DFT results

formula  space group  functional  formation energy from the elements [eV per atom]
Fe4CoIr3  Im-3m  r²SCAN  -0.17
SrMn2Ge2  I4/mmm, tetragonal  r²SCAN  -0.52
LaAuTe  F-43m, cubic  PBE  -1.02
Os2ZrAl  Fm-3m, cubic  PBE  -0.41
Rb7V2F11  Cmmm, orthorhombic  r2SCAN+U  -2.93
chalcopyrite MgSiP2  -  HSE06  -0.50
LiNi2CrO4  Imma, orthorhombic  r2SCAN+U  -1.75
AuAlS2  P6_3/mmc, hexagonal  r²SCAN  -0.86
Sm2Ni3Zn  R-3m, rhombohedral  PBE  -0.32
GaTeBr  Pnnm, orthorhombic  r2SCAN+D4  -0.68
Cs2FeAuF6  P4/mmm, tetragonal  r2SCAN+U  -2.42
ScMnAl  P4122  r²SCAN  -0.41
Sr2AlSbO6  R-3, rhombohedral  r²SCAN  -2.79
CsRaI3  P63/mmc  r2SCAN+rVV10  -1.90
α-KYW2O8  -  r²SCAN  -2.78
Zr6Ag5  I4/mmm, tetragonal  r²SCAN  -0.08